Calculations on the reaction Ti-O + NH3 → Ti-NH2 + H-O of one molecule with one Ti-O bond in SrTiO₃ with an amorphous structure (at one 1.98 Å bond picked for a low transition state and for a low product, with the attacked Ti bonded to 5 O, and the leaving O to 3 Ti and 1 Sr at angles of 96°, 107° and 156° to the bond, with the molecule beside it, before it reacts) with r²SCAN+rVV10 (remark: a learned potential made the glass; other bonds change too) yield a Bader charge on the attacked Ti atom of 2.20 e, a partial charge (Bader) on the leaving O of -1.35 e, a Bader charge of the nitrogen from the molecule of -1.43 e and a partial charge (Bader) on the transferred H of 0.48 e.